Computed values

Crystal	Method	Remark	Result
P41212 TeO2(110) on Pmn21 Ag3PSe4(010)	r2SCAN+rVV10	-	ideal work of separation 0.37 J m⁻²; shortest distance across the interface 2.35 Å; interface dipole Δ -0.23 eV
film of W(110) (Pm-3n) on tetragonal AlInAs2(100) [zincblende (110)]	r2SCAN+rVV10	this method failed a lab check: work of separation	ideal work of separation 3.20 J m⁻²
film of monoclinic Ta2Te3(20-1) on tetragonal MgH2(101)	r2SCAN+rVV10	this method failed a lab check: work of separation	ideal work of separation 0.24 J m⁻²
RuAl(110) deposited on PtSi(210) (MnP type)	r2SCAN+rVV10	this method failed its lab check	ideal work of separation 3.18 J m⁻²; W_ad (capped at 2γ_metal) 3.18 J m⁻²; angle of contact 80 degrees